1. Sr3La4O9 [Cc, monoclinic]: a search for surface states (r2SCAN) (remark: a learned potential puts a cut that couldn't be used 0.19 J/m² lower) computed extent of unoccupied surface states into the band gap 1.67 eV, computed extent of occupied surface states into the band gap 0.32 eV, computed portion of the bandgap spanned by surface states 1.99 eV
2. MgCd2O3 [Cmc21, orthorhombic]: a search for surface states (r2SCAN) (remark: may differ on a face or cut of like energy) computed extent of unoccupied surface states into the band gap 0.00 eV, computed extent of occupied surface states into the band gap 0.13 eV, computed portion of the bandgap spanned by surface states 0.13 eV
3. CaAl2Si2-type BaMg2As2: a search for surface states (r2SCAN) computed extent of unoccupied surface states into the band gap 0.00 eV, computed extent of occupied surface states into the band gap 0.00 eV, computed portion of the bandgap spanned by surface states 0.00 eV
4. ordered Mg0.6Hg0.4Se [I-4m2, tetragonal]: a search for surface states (r2SCAN+rVV10) computed extent of unoccupied surface states into the band gap 0.00 eV, computed extent of occupied surface states into the band gap 0.00 eV, computed portion of the bandgap spanned by surface states 0.00 eV